AlInGa4P2As4 (C222); optB88-vdW; mixing energy relative to InGa2PAs2 and AlGa2PAs2 in the I-4m2 structure: 0.721 meV atom⁻¹